Computed values

crystal	space group	functional	result
FeMn3Lu2	R-3m	DFT (r2SCAN)	site magnetic moment (max.) 3.60 Bohr magnetons; Js 0.00 T; magnitude of the spin polarization at the Fermi level 0.0 %; lowest energy among non-FM spin configurations, referenced to FM -145 meV per magnetic atom
MnHfAs	Pnma	DFT (r2SCAN)	site magnetic moment (max.) 2.92 Bohr magnetons; Js 0.00 T; magnitude of the spin polarization at the Fermi level 0.0 %; lowest energy among non-FM spin configurations, referenced to FM -15 meV per magnetic atom
Mn3CrO6	Ibca	r²SCAN+U	site magnetic moment (max.) 3.43 Bohr magnetons; Js 1.68 T; magnitude of the spin polarization at the Fermi level 100 %; lowest energy among non-FM spin configurations, referenced to FM 7 meV per magnetic atom
V4S3Br2	P-3m1	r²SCAN+rVV10	site magnetic moment (max.) 2.40 Bohr magnetons; Js 0.00 T; lowest energy among non-FM spin configurations, referenced to FM -195 meV per magnetic atom